Relaxed structures from a DFT study of Ta on Al's site in Ga7AlAs8 (F-43m)

They can include metastable forms and reference structures, such as a clean host or a free molecule. Learned potentials proposed many of the starting structures, and made any amorphous part.

A periodic cell (Al3As32Ga28Ta, charge +2), relaxed in r2SCAN with forces of up to 0.13 eV/Å left:
64
Lattice="0 11.3396 0 -11.3396 0 0 0 0 11.3396" pbc="T T T"
Al -0.005 5.67 0.004
Al -5.665 11.331 0.004
As -7.09 1.415 1.404
As -1.408 1.42 1.408
As -9.919 4.246 1.404
As -4.245 4.256 1.397
As -7.082 7.091 1.398
As -1.42 7.102 1.419
As -9.917 9.928 1.409
As -4.232 9.916 1.418
Ga -8.504 0.007 2.822
Ga -2.821 0.005 2.82
Ga -11.33 2.834 2.82
Ga -5.616 2.793 2.787
Ga -2.804 5.637 2.804
Ga -8.54 5.717 2.789
Ga -11.331 8.514 2.82
Ga -5.7 8.534 2.801
As -9.93 1.408 4.243
As -7.104 4.229 4.193
As -1.398 4.255 4.244
As -7.081 9.938 4.245
As -1.418 9.917 4.231
As -4.252 1.395 4.251
As -4.301 7.036 4.301
As -9.94 7.083 4.251
Ga -2.789 2.794 5.615
Ga -8.541 8.545 5.616
Ga -5.672 0.001 5.672
Ga -8.535 2.802 5.691
Ta -5.721 5.614 5.716
Ga -11.335 5.664 5.672
Ga -2.801 8.535 5.699
Al -0.005 11.331 5.665
As -7.087 1.41 7.086
As -1.406 1.416 7.09
As -9.926 4.25 7.086
As -4.196 4.232 7.101
As -7.102 7.137 7.101
As -1.398 7.091 7.082
As -9.92 9.93 7.09
As -4.245 9.937 7.081
Ga -8.507 0.004 8.507
Ga -2.822 0.007 8.504
Ga -11.331 2.828 8.506
Ga -5.692 2.802 8.533
Ga -8.535 5.644 8.534
Ga -2.79 5.718 8.54
Ga -11.33 8.514 8.504
Ga -5.618 8.546 8.54
As -9.923 1.412 9.922
As -4.244 1.409 9.929
As -7.086 4.249 9.925
As -1.405 4.246 9.918
As -9.928 7.092 9.929
As -4.252 7.083 9.939
As -7.09 9.929 9.919
As -1.409 9.928 9.916
Ga -11.336 0 11.335
Ga -8.507 2.829 11.33
Ga -2.82 2.834 11.33
Ga -5.673 5.664 11.334
Ga -8.504 8.515 11.33
Ga -2.821 8.514 11.33

A periodic cell (Al3As32Ga28Ta, atomic moments summing to 1.3 μB), relaxed in r2SCAN with forces of up to 0.14 eV/Å left:
64
Lattice="0 11.3396 0 -11.3396 0 0 0 0 11.3396" pbc="T T T"
Al 0 5.67 -0.001
Al -5.664 11.334 -0.001
As -7.086 1.407 1.4
As -1.413 1.418 1.413
As -9.929 4.249 1.401
As -4.245 4.251 1.409
As -7.085 7.091 1.41
As -1.406 7.093 1.404
As -9.918 9.923 1.413
As -4.243 9.93 1.406
Ga -8.502 0.004 2.829
Ga -2.828 -0.001 2.828
Ga -11.333 2.834 2.83
Ga -5.661 2.814 2.811
Ga -8.522 5.675 2.812
Ga -2.812 5.67 2.812
Ga -11.338 8.508 2.827
Ga -5.666 8.523 2.813
As -9.931 1.405 4.248
As -4.247 1.409 4.247
As -7.128 4.207 4.204
As -1.41 4.251 4.245
As -9.927 7.09 4.246
As -4.218 7.116 4.218
As -7.085 9.927 4.244
As -1.406 9.93 4.242
Ga -8.524 2.811 5.669
Ga -2.811 2.814 5.661
Ga -11.338 5.67 5.665
Ta -5.681 5.653 5.678
Ga -8.521 8.524 5.66
Ga -2.813 8.523 5.665
Ga -5.665 11.337 5.665
Al 0 11.334 5.663
As -7.086 1.41 7.085
As -1.401 1.406 7.086
As -9.925 4.25 7.085
As -4.206 4.208 7.126
As -7.126 7.13 7.125
As -1.409 7.092 7.085
As -9.929 9.934 7.086
As -4.244 9.926 7.085
Ga -8.503 0.001 8.502
Ga -2.831 0.005 8.502
Ga -11.335 2.833 8.503
Ga -5.67 2.811 8.523
Ga -8.524 5.666 8.523
Ga -2.812 5.675 8.52
Ga -11.332 8.506 8.502
Ga -5.661 8.524 8.52
As -9.921 1.414 9.92
As -4.249 1.406 9.931
As -7.085 4.25 9.925
As -1.403 4.249 9.928
As -9.93 7.087 9.93
As -4.246 7.089 9.925
As -7.087 9.933 9.928
As -1.413 9.923 9.917
Ga -8.504 2.833 11.333
Ga -2.831 2.834 11.333
Ga -5.666 5.671 11.337
Ga -8.502 8.505 11.332
Ga -2.828 8.509 11.337
Ga -11.338 11.338 11.337

A periodic cell (Al3As32Ga28Ta, charge -2), relaxed in r2SCAN with forces of up to 0.36 eV/Å left:
64
Lattice="0 11.3396 0 -11.3396 0 0 0 0 11.3396" pbc="T T T"
Ga -5.662 5.664 0
As -7.078 1.387 1.378
As -1.413 1.416 1.413
As -4.253 4.232 1.413
As -9.928 4.251 1.389
As -7.09 7.083 1.414
As -1.394 7.077 1.393
As -9.913 9.914 1.416
As -4.237 9.939 1.387
Ga -2.835 0 2.836
Ga -11.328 2.838 2.832
Ga -5.707 2.806 2.835
Ga -8.513 5.636 2.838
Ga -2.813 5.655 2.811
Ga -11.335 8.489 2.832
Ga -5.655 8.524 2.807
Ga -8.49 11.334 2.833
As -9.915 1.409 4.242
As -4.246 1.411 4.245
As -9.924 7.08 4.24
As -4.193 7.133 4.194
As -1.388 9.938 4.238
As -1.413 4.234 4.251
As -7.073 4.256 4.253
As -7.09 9.905 4.252
Ta -5.636 5.683 5.634
Ga -8.498 2.836 5.65
Ga -2.834 2.807 5.703
Ga 0.001 5.664 5.661
Ga -8.512 8.471 5.701
Ga -2.808 8.524 5.658
Al -11.319 11.338 5.661
Ga -5.66 11.326 5.66
As -7.081 1.406 7.08
As -1.38 1.387 7.079
As -9.928 4.243 7.083
As -4.249 4.256 7.072
As -7.072 7.041 7.067
As -1.413 7.082 7.089
As -9.924 9.939 7.075
As -4.256 9.904 7.091
Ga -11.334 2.822 8.502
Ga -5.653 2.836 8.495
Ga -2.836 5.637 8.513
Ga -8.505 5.676 8.502
Ga -11.327 8.503 8.492
Ga -5.706 8.466 8.511
Ga -8.5 11.338 8.5
Ga -2.836 11.334 8.488
As -9.918 1.408 9.919
As -4.245 1.412 9.913
As -7.084 4.243 9.927
As -1.389 4.251 9.927
As -9.921 7.09 9.92
As -4.24 7.08 9.924
As -7.076 9.938 9.923
As -1.418 9.914 9.913
Ga -8.501 2.822 11.334
Ga -2.833 2.838 11.327
Al -11.325 5.665 11.325
Ga -8.493 8.503 11.327
Ga -2.832 8.489 11.335
Ga -11.336 11.33 11.336
Al -5.661 11.337 11.317

A periodic cell (Al3As32Ga28Ta, charge -2, atomic moments summing to 1.2 μB), relaxed in r2SCAN with forces of up to 0.11 eV/Å left:
64
Lattice="0 11.3396 0 -11.3396 0 0 0 0 11.3396" pbc="T T T"
Ga -11.337 0.002 0.011
Al -5.655 0.014 0.002
Ga -8.501 2.839 0.01
Ga -2.838 2.829 0.018
Al -11.326 5.685 0.002
Ga -5.667 5.673 0.009
Ga -8.511 8.502 0.018
Ga -2.831 8.509 0.012
As -7.083 1.409 1.415
As -1.412 1.423 1.424
As -9.931 4.257 1.415
As -4.245 4.257 1.427
As -7.082 7.095 1.427
As -1.39 7.095 1.404
As -9.917 9.928 1.424
As -4.245 9.95 1.404
Ga -0.004 2.828 2.848
Ga -2.797 5.663 2.815
Ga -5.677 8.543 2.816
Ga -0.002 8.511 2.845
Ga -8.512 11.336 2.848
Ga -2.829 11.338 2.845
Ga -5.681 2.833 2.851
Ga -8.507 5.658 2.85
As -4.114 7.226 4.132
As -9.927 1.413 4.243
As -4.238 1.421 4.257
As -7.092 4.248 4.288
As -1.41 4.253 4.259
As -9.918 7.102 4.257
As -7.087 9.93 4.259
As -1.39 9.949 4.265
Ta -5.569 5.771 5.587
Al -11.326 0.014 5.671
Ga -5.668 0.006 5.678
Ga -8.519 2.821 5.672
Ga -2.832 2.834 5.7
Ga -11.334 5.672 5.678
Ga -8.506 8.507 5.7
Ga -2.799 8.541 5.699
As -7.081 1.428 7.093
As -1.4 1.407 7.099
As -4.273 4.245 7.11
As -9.912 4.258 7.093
As -7.095 7.066 7.111
As -1.408 7.091 7.097
As -9.932 9.94 7.099
As -4.248 9.932 7.097
Ga -8.499 0.002 8.513
Ga -11.337 2.841 8.513
Ga -5.664 2.82 8.533
Ga -8.52 5.675 8.533
Ga -2.832 5.656 8.52
Ga -5.684 8.508 8.52
Ga -0.005 8.502 8.524
Ga -2.838 11.335 8.524
As -9.916 1.424 9.928
As -4.231 1.413 9.94
As -7.082 4.258 9.926
As -1.4 4.257 9.947
As -9.927 7.109 9.94
As -4.242 7.098 9.931
As -7.083 9.94 9.947
As -1.411 9.929 9.929

A periodic cell (Al3As32Ga28Ta, charge -1, atomic moments summing to 1.9 μB), relaxed in r2SCAN with forces of up to 0.11 eV/Å left:
64
Lattice="0 11.3396 0 -11.3396 0 0 0 0 11.3396" pbc="T T T"
Ga -2.835 2.827 0
Ga -8.509 8.501 0.001
As -7.087 1.401 1.402
As -1.415 1.416 1.415
As -9.934 4.249 1.402
As -4.249 4.249 1.414
As -7.087 7.086 1.414
As -1.4 7.094 1.399
As -9.921 9.921 1.414
As -4.242 9.935 1.401
Ga -2.833 0 2.833
Ga -5.68 2.823 2.826
Ga 0 2.827 2.835
Ga -8.513 5.656 2.827
Ga -2.805 5.667 2.803
Ga -11.336 8.503 2.833
Ga -5.67 8.529 2.804
Ga -8.509 11.335 2.834
As -9.936 1.399 4.239
As -4.248 1.416 4.248
As -1.416 4.249 4.248
As -9.921 7.087 4.249
As -4.163 7.172 4.161
As -7.086 9.921 4.248
As -1.401 9.934 4.242
As -7.112 4.223 4.25
Ta -5.623 5.713 5.622
Ga -5.669 0 5.668
Ga -8.523 2.812 5.662
Ga -2.827 2.823 5.68
Ga -11.336 5.666 5.668
Ga -8.512 8.509 5.679
Ga -2.806 8.529 5.669
Al -11.338 11.336 5.659
As -7.086 1.419 7.086
As -1.402 1.401 7.086
As -9.916 4.249 7.086
As -4.252 4.223 7.112
As -7.112 7.084 7.112
As -1.414 7.086 7.086
As -9.934 9.932 7.087
As -4.248 9.922 7.085
Ga -11.338 2.835 8.5
Ga -5.663 2.811 8.524
Ga -8.524 5.674 8.524
Ga -2.828 5.656 8.511
Ga -5.679 8.509 8.511
Ga -0.001 8.5 8.508
Ga -8.501 11.338 8.5
Ga -2.835 11.335 8.508
As -9.918 1.418 9.917
As -4.24 1.398 9.937
As -7.087 4.249 9.915
As -1.403 4.249 9.933
As -9.937 7.097 9.936
As -4.248 7.087 9.92
As -7.087 9.932 9.933
As -1.415 9.921 9.92
Ga -11.337 0 11.336
Ga -8.501 2.835 11.337
Al -11.338 5.676 11.337
Ga -5.67 5.666 11.335
Ga -2.833 8.503 11.336
Al -5.66 11.335 11.338

A periodic cell (Al3As32Ga28Ta, charge +1, atomic moments summing to 0.7 μB), relaxed in r2SCAN with forces of up to 0.12 eV/Å left:
64
Lattice="0 11.3396 0 -11.3396 0 0 0 0 11.3396" pbc="T T T"
As -7.083 1.409 1.393
As -1.406 1.416 1.41
As -9.926 4.247 1.391
As -4.233 4.258 1.39
As -7.079 7.097 1.393
As -1.403 7.104 1.403
As -9.915 9.929 1.41
As -4.232 9.927 1.407
Ga -8.498 0.009 2.822
Ga -2.825 0.004 2.824
Ga -11.325 2.833 2.821
Ga -5.63 2.81 2.777
Ga -8.524 5.692 2.778
Ga -2.796 5.66 2.792
Ga -11.329 8.51 2.822
Ga -5.675 8.529 2.797
As -9.917 1.417 4.245
As -4.248 1.414 4.243
As -7.099 4.234 4.169
As -1.394 4.262 4.233
As -9.919 7.083 4.238
As -4.241 7.077 4.219
As -7.073 9.935 4.235
As -1.41 9.923 4.233
Ga -2.791 2.815 5.619
Ga -8.517 8.531 5.62
Ga -5.663 0.004 5.663
Ga -8.512 2.822 5.676
Ta -5.685 5.649 5.69
Ga -11.329 5.672 5.663
Ga -2.805 8.525 5.677
Al -11.334 11.335 5.66
As -7.08 1.415 7.081
As -1.405 1.417 7.08
As -4.196 4.219 7.118
As -9.919 4.255 7.082
As -7.125 7.118 7.127
As -1.399 7.093 7.077
As -9.913 9.923 7.079
As -4.24 9.932 7.075
Ga -8.498 -0.001 8.498
Ga -2.824 0.007 8.498
Ga -11.331 2.835 8.498
Ga -5.674 2.806 8.528
Ga -8.537 5.659 8.539
Ga -2.79 5.691 8.522
Ga -11.328 8.511 8.499
Ga -5.634 8.532 8.519
As -9.915 1.416 9.91
As -4.242 1.408 9.928
As -1.397 4.249 9.924
As -7.081 4.252 9.922
As -9.933 7.094 9.933
As -4.238 7.088 9.921
As -7.081 9.928 9.918
As -1.407 9.928 9.912
Ga -11.33 0.003 11.33
Ga -8.501 2.832 11.326
Ga -2.818 2.83 11.327
Ga -5.662 5.673 11.328
Al -0.002 5.675 11.338
Ga -8.503 8.514 11.327
Ga -2.82 8.514 11.329
Al -5.658 11.33 11.335

A periodic cell (Al7As64Ga56Ta, charge +2), relaxed in r2SCAN:
128
Lattice="-11.3396 0 11.3396 0 11.3396 11.3396 -11.3396 11.3396 0" pbc="T T T"
Ga -2.838 2.838 0.01
Ga -5.668 5.67 0.022
Ga -8.499 8.498 0.01
Ga -11.338 11.338 -0.001
As -1.413 1.417 1.414
As -4.25 4.253 1.427
As -7.084 7.088 1.427
As -9.919 9.924 1.416
Ga -2.837 0.013 2.838
Ga -5.676 2.839 2.837
Ga -0.009 2.838 2.839
Ga -8.5 5.662 2.836
Ga -11.325 8.499 2.838
Ga -8.498 11.33 2.84
As -12.749 9.928 4.237
As -9.928 12.75 4.242
As -4.251 1.428 4.252
As -7.083 4.257 4.254
As -1.426 4.253 4.25
As -9.909 7.087 4.252
As -4.254 7.084 4.254
As -7.085 9.911 4.25
Ga -5.669 0.025 5.669
Ga -8.499 2.838 5.659
Ga -2.836 2.839 5.677
Ga -11.312 5.668 5.668
Al -5.668 5.67 5.668
Ga -0.022 5.67 5.669
Ga -8.5 8.502 5.677
Ga -14.128 8.55 5.716
Al -11.34 11.338 5.679
Ga -5.667 11.315 5.668
Ga -8.547 14.131 5.715
As -7.087 1.428 7.087
As -9.91 4.25 7.088
As -4.253 4.257 7.082
As -12.73 7.087 7.085
As -7.082 7.085 7.082
As -1.426 7.088 7.085
As -15.591 9.945 7.088
As -9.921 9.923 7.083
As -4.25 9.912 7.085
As -7.086 12.733 7.086
As -12.754 12.758 7.082
As -9.941 15.593 7.088
Ga -8.5 0.011 8.5
Ga -11.328 2.837 8.499
Ga -5.659 2.838 8.499
Ga -8.5 5.679 8.5
Ga -2.836 5.662 8.5
Ga -11.326 8.519 8.516
Ga -5.677 8.502 8.5
Ga -0.009 8.499 8.499
Ga -8.515 11.326 8.516
Ga -2.839 11.33 8.498
Ga -14.16 11.354 8.514
Ga -5.716 14.13 8.548
Ga -11.352 14.165 8.514
Ga -8.546 16.969 8.546
Ga -14.125 5.719 8.551
Ga -16.965 8.552 8.55
As -9.923 1.417 9.923
As -12.748 4.239 9.929
As -7.088 4.25 9.91
As -15.593 7.089 9.944
As -9.921 7.088 9.921
As -4.252 7.087 9.91
As -18.439 9.933 9.932
As -12.754 9.926 9.924
As -7.083 9.923 9.922
As -1.415 9.925 9.92
As -15.591 12.758 9.921
As -9.921 12.759 9.921
As -4.241 12.75 9.928
As -12.754 15.596 9.921
As -7.087 15.594 9.941
As -9.931 18.437 9.931
Ga -8.499 2.837 11.328
Al -11.338 5.684 11.336
Ga -5.668 5.668 11.312
Ga -8.515 8.518 11.327
Ga -2.837 8.499 11.325
Al -16.994 11.342 11.338
Ga -11.336 11.342 11.336
Al -5.679 11.339 11.339
Ga -14.159 14.163 11.324
Al -11.342 16.999 11.341
Ga -14.161 8.516 11.35
Ga -8.513 14.165 11.351
As -9.93 4.239 12.746
As -7.084 7.086 12.731
As -4.235 9.929 12.748
As -18.435 12.75 12.749
As -15.589 15.591 12.733
As -12.754 7.086 12.754
As -15.591 9.924 12.753
As -9.924 9.926 12.754
As -12.752 12.754 12.752
As -7.082 12.757 12.754
As -9.921 15.596 12.754
As -12.751 18.44 12.751
Ga -8.552 5.717 14.124
Ga -5.715 8.552 14.126
Ga -16.959 14.129 14.128
Ga -14.13 16.963 14.13
Ga -14.175 5.68 14.176
Ga -16.997 8.503 14.175
Ga -11.35 8.516 14.161
Ga -14.159 11.325 14.159
Ga -8.514 11.353 14.161
Ga -11.323 14.163 14.158
As -9.944 7.088 15.592
As -12.753 9.924 15.591
As -7.087 9.945 15.592
As -15.59 12.732 15.589
As -9.921 12.758 15.59
As -18.443 15.576 15.569
As -12.731 15.592 15.588
As -15.574 18.446 15.573
Ga -14.174 8.502 16.998
Ga -8.55 8.552 16.965
Al -11.338 11.343 16.994
Ga -14.128 14.129 16.957
Ta -17.004 17.006 17.006
As -9.932 9.933 18.439
As -12.75 12.751 18.435
As -15.57 15.575 18.443
As -18.438 18.444 18.438

A periodic cell (Al7As64Ga56Ta, atomic moments summing to 1.3 μB), relaxed in r2SCAN:
128
Lattice="-11.3396 0 11.3396 0 11.3396 11.3396 -11.3396 11.3396 0" pbc="T T T"
Ga -0.001 -0.001 0.001
Ga -2.836 2.834 0.002
Ga -5.671 5.669 0
Ga -8.504 8.503 0.003
As -1.419 1.415 1.419
As -4.255 4.251 1.418
As -7.088 7.083 1.42
As -9.924 9.92 1.417
Ga -0.001 2.834 2.836
Ga -2.836 5.669 2.836
Ga -11.338 8.503 2.836
Ga -5.667 8.504 2.835
Ga -8.505 11.335 2.836
As -9.931 12.746 4.249
As -4.253 1.416 4.253
As -7.085 4.253 4.257
As -1.418 4.25 4.255
As -9.922 7.084 4.253
As -4.253 7.085 4.253
As -12.742 9.934 4.253
As -7.086 9.919 4.255
Ga -5.67 -0.001 5.671
Al -5.672 5.674 5.67
Ga 0 5.669 5.671
Ga -14.155 8.524 5.671
Ga -8.507 8.504 5.673
Ga -2.835 8.503 5.669
Al -11.34 11.345 5.675
Ga -5.671 11.339 5.671
Ga -14.176 14.174 5.674
Ga -8.524 14.155 5.674
As -7.087 1.416 7.088
As -9.923 4.251 7.086
As -4.258 4.254 7.083
As -12.755 7.086 7.091
As -7.089 7.085 7.088
As -1.42 7.083 7.088
As -15.592 9.923 7.089
As -9.928 9.923 7.085
As -4.255 9.919 7.087
As -7.091 12.749 7.091
As -12.759 12.754 7.09
As -9.928 15.588 7.09
Ga -11.34 2.834 8.505
Ga -14.156 5.665 8.525
Ga -8.506 5.669 8.506
Ga -17.01 8.524 8.526
Ga -11.337 8.503 8.506
Ga -5.673 8.504 8.507
Ga -0.002 8.503 8.505
Ga -14.175 11.339 8.507
Ga -8.507 11.331 8.507
Ga -2.836 11.335 8.506
Ga -17.006 14.173 8.505
Ga -11.344 14.172 8.508
Ga -5.672 14.155 8.524
Ga -14.175 17.003 8.506
Ga -8.524 17.005 8.524
As -9.922 1.415 9.922
As -12.746 4.247 9.935
As -7.086 4.251 9.923
As -15.59 7.086 9.925
As -9.922 7.084 9.923
As -4.253 7.084 9.922
As -18.429 9.933 9.938
As -12.757 9.919 9.924
As -7.085 9.921 9.928
As -1.417 9.92 9.923
As -4.248 12.746 9.931
As -15.592 12.755 9.923
As -9.923 12.754 9.923
As -12.755 15.591 9.927
As -7.089 15.588 9.928
As -9.933 18.428 9.934
Ga -8.505 2.835 11.34
Al -11.342 5.674 11.34
Ga -14.175 8.504 11.344
Ga -8.506 8.503 11.338
Ga -2.836 8.503 11.339
Al -17.007 11.344 11.341
Ga -11.341 11.338 11.341
Al -5.675 11.345 11.339
Ga -14.174 14.172 11.338
Ga -8.507 14.172 11.344
Ga -17.01 17.008 11.342
Al -11.341 17.006 11.34
As -9.936 4.248 12.745
As -4.253 9.935 12.742
As -18.433 12.745 12.75
As -12.747 18.427 12.747
As -12.759 7.084 12.758
As -7.09 7.086 12.756
As -15.597 9.923 12.753
As -9.924 9.92 12.758
As -12.758 12.754 12.759
As -7.089 12.754 12.759
As -15.592 15.588 12.754
As -9.927 15.592 12.754
Ga -8.526 5.665 14.155
Ga -11.344 8.504 14.175
Ga -5.669 8.525 14.155
Ga -14.175 11.332 14.174
Ga -8.506 11.339 14.175
Ga -17.009 14.155 14.158
Ga -11.336 14.172 14.174
Ga -5.673 14.173 14.176
Ga -14.158 17.007 14.158
Ga -8.506 17.003 14.175
Ga -14.176 22.676 14.176
As -9.925 7.086 15.59
As -12.755 9.922 15.596
As -7.089 9.923 15.592
As -15.59 12.751 15.59
As -9.922 12.755 15.592
As -18.461 15.556 15.562
As -12.754 15.588 15.591
As -15.558 18.463 15.558
Ga -8.526 8.525 17.01
Al -11.343 11.345 17.006
Ga -14.158 14.155 17.009
Ga -8.505 14.173 17.008
Ta -17.014 17.018 17.011
Ga -11.342 17.009 17.01
As -9.939 9.935 18.428
As -12.75 12.746 18.433
As -15.563 15.558 18.459
As -18.465 18.463 18.465
Ga -19.844 22.677 19.844

A periodic cell (Al7As64Ga56Ta, charge +1, atomic moments summing to 0.7 μB), relaxed in r2SCAN:
128
Lattice="-11.3396 0 11.3396 0 11.3396 11.3396 -11.3396 11.3396 0" pbc="T T T"
Ga -2.834 2.838 0.006
Ga -5.668 5.669 0.011
Ga -8.502 8.499 0.008
As -1.415 1.413 1.414
As -4.251 4.252 1.423
As -7.084 7.085 1.423
As -9.918 9.927 1.416
Ga -2.837 0.003 2.835
Ga -0.005 2.839 2.832
Ga -11.328 8.499 2.832
As -1.422 4.254 4.249
As -12.747 9.925 4.239
As -7.084 9.918 4.248
As -9.927 12.755 4.242
As -4.251 1.422 4.25
As -7.083 4.254 4.251
As -9.913 7.086 4.251
As -4.253 7.085 4.251
Ga -5.668 0.01 5.667
Ga -11.324 5.668 5.667
Al -5.667 5.67 5.666
Ga -0.01 5.669 5.667
Ga -14.143 8.528 5.69
Ga -8.5 8.505 5.672
Al -11.337 11.339 5.672
Ga -5.667 11.328 5.666
Ga -14.173 14.175 5.672
Ga -8.53 14.153 5.691
As -7.085 1.421 7.084
As -9.912 4.251 7.084
As -4.252 4.255 7.081
As -12.74 7.086 7.086
As -7.082 7.085 7.08
As -1.422 7.087 7.083
As -15.594 9.925 7.083
As -9.919 9.927 7.082
As -4.249 9.918 7.084
As -12.755 12.752 7.082
As -7.079 12.754 7.081
As -9.932 15.594 7.088
Ga -8.499 0 8.497
Ga -11.331 2.838 8.5
Ga -14.134 5.689 8.542
Ga -8.502 5.677 8.5
Ga -16.988 8.527 8.534
Ga -11.329 8.515 8.504
Ga -5.674 8.506 8.499
Ga -0.005 8.498 8.501
Ga -14.169 11.341 8.503
Ga -8.505 11.339 8.501
Ga -16.999 14.174 8.498
Ga -11.344 14.165 8.505
Ga -5.689 14.154 8.531
Ga -14.171 17.002 8.5
Ga -8.54 16.992 8.543
As -9.92 1.413 9.916
As -12.74 4.244 9.935
As -7.085 4.251 9.909
As -15.588 7.087 9.936
As -9.921 7.091 9.918
As -4.251 7.086 9.909
As -18.433 9.927 9.931
As -12.755 9.923 9.921
As -7.085 9.93 9.915
As -1.416 9.927 9.914
As -15.589 12.752 9.918
As -9.919 12.756 9.919
As -4.245 12.754 9.929
As -12.751 15.59 9.918
As -7.088 15.591 9.935
As -9.936 18.433 9.938
Ga -8.502 2.837 11.325
Al -11.336 5.68 11.335
Ga -5.667 5.668 11.32
Ga -14.169 8.513 11.346
Ga -8.507 8.516 11.325
Ga -2.832 8.5 11.323
Al -17 11.341 11.336
Ga -11.336 11.34 11.334
Al -5.673 11.337 11.337
Ga -14.164 14.165 11.326
Ga -8.508 14.166 11.347
Al -11.34 17 11.338
As -9.935 4.243 12.736
As -7.087 7.088 12.734
As -4.239 9.924 12.744
As -18.431 12.755 12.744
As -15.586 15.59 12.736
As -12.741 18.437 12.738
As -12.752 7.09 12.752
As -15.589 9.929 12.755
As -9.921 9.924 12.753
As -12.753 12.754 12.752
As -7.084 12.751 12.753
As -9.922 15.59 12.753
Ga -8.541 5.69 14.127
Ga -5.689 8.528 14.139
Ga -16.985 14.152 14.14
Ga -14.134 16.989 14.13
Ga -14.172 5.678 14.171
Ga -16.999 8.505 14.171
Ga -11.345 8.513 14.167
Ga -19.837 11.339 14.175
Ga -14.169 11.338 14.169
Ga -8.505 11.341 14.169
Ga -11.33 14.165 14.165
Ga -5.675 14.173 14.173
Ga -8.503 17.001 14.172
As -18.461 15.587 15.547
As -15.553 18.434 15.547
As -9.934 7.085 15.585
As -12.755 9.927 15.588
As -7.082 9.925 15.592
As -15.595 12.752 15.59
As -9.92 12.753 15.588
As -12.741 15.592 15.585
Ga -14.173 8.505 16.998
Ga -8.533 8.527 16.983
Al -11.338 11.34 16.997
Ga -14.145 14.152 16.979
Ga -8.501 14.174 16.998
Ta -17.007 17.009 17.005
As -9.93 9.926 18.431
As -12.748 12.755 18.428
As -15.553 15.587 18.461
As -18.458 18.433 18.461
Ga -14.177 11.34 19.837
Ga -11.337 11.339 22.675

A periodic cell (Al3As32Ga28Ta, charge +2), relaxed in HSE06:
64
Lattice="0 11.3396 0 -11.3396 0 0 0 0 11.3396" pbc="T T T"
Al -0.005 5.67 0.004
Al -5.666 11.331 0.003
As -7.089 1.414 1.404
As -1.411 1.417 1.409
As -9.921 4.246 1.404
As -4.245 4.25 1.394
As -7.085 7.091 1.393
As -1.419 7.096 1.418
As -9.919 9.925 1.409
As -4.24 9.917 1.417
Ga -8.508 0.007 2.819
Ga -11.328 2.828 2.819
Ga -5.614 2.791 2.784
Ga -2.797 5.623 2.796
Ga -8.544 5.721 2.784
Ga -11.337 8.515 2.82
Ga -5.713 8.54 2.796
Ga -2.821 11.338 2.82
As -9.93 1.406 4.245
As -4.246 1.398 4.246
As -7.109 4.226 4.197
As -1.394 4.251 4.244
As -9.937 7.088 4.246
As -7.085 9.942 4.244
As -1.418 9.917 4.239
As -4.28 7.056 4.28
Ga -2.785 2.791 5.613
Ga -8.544 8.55 5.612
Ga -5.668 0.001 5.667
Ga -8.542 2.793 5.701
Ta -5.708 5.628 5.707
Ga -11.335 5.668 5.667
Ga -2.796 8.54 5.714
Al -0.004 11.33 5.666
As -7.083 1.405 7.083
As -1.405 1.414 7.088
As -4.199 4.228 7.107
As -9.93 4.252 7.083
As -7.109 7.137 7.108
As -1.394 7.09 7.084
As -9.921 9.93 7.089
As -4.246 9.943 7.085
Ga -8.507 0.004 8.506
Ga -2.82 0.007 8.508
Ga -11.332 2.828 8.506
Ga -5.701 2.794 8.542
Ga -8.543 5.636 8.542
Ga -2.785 5.722 8.543
Ga -11.329 8.516 8.507
Ga -5.613 8.55 8.543
As -9.922 1.414 9.921
As -4.245 1.406 9.928
As -1.405 4.246 9.92
As -7.084 4.253 9.93
As -9.93 7.092 9.929
As -4.247 7.088 9.937
As -7.089 9.93 9.92
As -1.409 9.926 9.919
Ga -11.336 0 11.336
Ga -8.507 2.828 11.331
Ga -2.82 2.828 11.327
Ga -5.668 5.668 11.335
Ga -8.508 8.516 11.328
Ga -2.821 8.515 11.336

A periodic cell (Al3As32Ga28Ta, charge +1, net moment 1 μB), relaxed in HSE06:
64
Lattice="0 11.3396 0 -11.3396 0 0 0 0 11.3396" pbc="T T T"
As -7.083 1.409 1.393
As -1.406 1.416 1.41
As -9.926 4.247 1.391
As -4.233 4.258 1.39
As -7.079 7.097 1.393
As -1.403 7.104 1.403
As -9.915 9.929 1.41
As -4.232 9.927 1.407
Ga -8.498 0.009 2.822
Ga -2.825 0.004 2.824
Ga -11.325 2.833 2.821
Ga -5.63 2.81 2.777
Ga -8.524 5.692 2.778
Ga -2.796 5.66 2.792
Ga -11.329 8.51 2.822
Ga -5.675 8.529 2.797
As -9.917 1.417 4.245
As -4.248 1.414 4.243
As -7.099 4.234 4.169
As -1.394 4.262 4.233
As -9.919 7.083 4.238
As -4.241 7.077 4.219
As -7.073 9.935 4.235
As -1.41 9.923 4.233
Ga -2.791 2.815 5.619
Ga -8.517 8.531 5.62
Ga -5.663 0.004 5.663
Ga -8.512 2.822 5.676
Ta -5.685 5.649 5.69
Ga -11.329 5.672 5.663
Ga -2.805 8.525 5.677
Al -11.334 11.335 5.66
As -7.08 1.415 7.081
As -1.405 1.417 7.08
As -4.196 4.219 7.118
As -9.919 4.255 7.082
As -7.125 7.118 7.127
As -1.399 7.093 7.077
As -9.913 9.923 7.079
As -4.24 9.932 7.075
Ga -8.498 -0.001 8.498
Ga -2.824 0.007 8.498
Ga -11.331 2.835 8.498
Ga -5.674 2.806 8.528
Ga -8.537 5.659 8.539
Ga -2.79 5.691 8.522
Ga -11.328 8.511 8.499
Ga -5.634 8.532 8.519
As -9.915 1.416 9.91
As -4.242 1.408 9.928
As -1.397 4.249 9.924
As -7.081 4.252 9.922
As -9.933 7.094 9.933
As -4.238 7.088 9.921
As -7.081 9.928 9.918
As -1.407 9.928 9.912
Ga -11.33 0.003 11.33
Ga -8.501 2.832 11.326
Ga -2.818 2.83 11.327
Ga -5.662 5.673 11.328
Al -0.002 5.675 11.338
Ga -8.503 8.514 11.327
Ga -2.82 8.514 11.329
Al -5.658 11.33 11.335
